Simulation summary

Crystal & Space group & Method & Saturation magnetization [T] & Spin polarization ratio at the Fermi energy (absolute value) [%] & FM stabilisation energy against the most favourable competing order [meV per magnetic atom] \\
\hline
Sc2FeRh & Fm-3m & r²SCAN & 0.00 & 0.00 & -211 \\